Calculated properties

crystal & symmetry & system & method & remark & isotropic ²⁷Al hyperfine coupling a [MHz] & axial ²⁷Al hyperfine coupling b (A∥ = a + 2b) [MHz] \\
\hline
wurtzite aluminum nitride & #186 & S atom occupying a N lattice site paired with an Al-site vacancy, charge 0, spin 1, about Cs symmetry, nucleus: Al with 4 N at 1.88 to 1.89 Å, 1.88 Å from the atom with the most spin, mean of 2 alike & r2SCAN on HSE06 geometries & the isotropic part lacks core polarization & -15.2 & 0.40 \\
alpha-alumina & #167 & Co atom occupying an Al lattice site, charge +1, spin 1/2, about C3 symmetry, nucleus: Al with 6 O at 1.84 to 2.04 Å, 3.57 Å from the atom with the most spin, mean of 3 alike & DD-PBE0 on HSE06 geometries & the isotropic part lacks core polarization & 1.95 & 0.56 \\